DFT results

Ba2CuSi3 [Fddd]
functional: r²SCAN
computed Eg: 0.00 eV

Sc9In2Ga [P4/mmm]
functional: r²SCAN
DOS at EF: 0.62 per eV per atom

Y6C3SeS2 [C2/m]
functional: r²SCAN
convex hull distance ΔE_hull: 5 meV atom⁻¹
cohesive energy of the solid: 6.16 eV atom⁻¹
calculated density: 5.07 g/cm3

Ru4Rh4Pt [I4/mmm]
functional: r²SCAN
bare plasma frequency ωpl: 5.80 eV
root mean square (RMS) electron velocity on the Fermi surface: 4.41 ×10⁵ m/s
product of resistivity and mean free path: 7.24 ×10⁻¹⁶ Ω m²
ωp,min: 5.53 eV
ωp,max: 6.30 eV
product of resistivity and electron mean free path along the most favourable axis: 5.94 ×10⁻¹⁶ Ω m²

SnHPO4 (tin(II) hydrogen phosphate) [#14]
functional: r2SCAN+rVV10
elastic stiffness constant C11: 91.3 GPa
elastic stiffness constant C12: 18.1 GPa
elastic stiffness constant C13: 38.9 GPa
elastic stiffness constant C22: 49.7 GPa
elastic stiffness constant C23: 4.8 GPa
elastic stiffness constant C33: 62.1 GPa

K8Cr4UO18(NO3)2 [#2]
functional: r²SCAN
U-site Vzz: 86.2 ×10²¹ V/m²
U-site field-gradient asymmetry parameter: 0.11
N-site Vzz: -0.153 ×10²¹ V/m²
N-site field-gradient asymmetry parameter: 0.34
N quadrupolar coupling magnitude: 0.076 MHz
maximum nitrogen nuclear quadrupole resonance (NQR) frequency: 0.063 MHz

Sc6RhBi2 [#189]
functional: r²SCAN
Rh-site Vzz: 10.1 ×10²¹ V/m²
Rh-site field-gradient asymmetry parameter: 0.00
Bi-site Vzz: -1.63 ×10²¹ V/m²
Bi-site field-gradient asymmetry parameter: 0.00
Bi quadrupolar coupling magnitude: 16.6 MHz
maximum bismuth nuclear quadrupole resonance (NQR) frequency: 2.77 MHz

Cu8Ag [#139]
functional: r²SCAN
real part of the relative permittivity at 633 nm: -11
dielectric loss factor ε″ at 633 nm wavelength: 7.8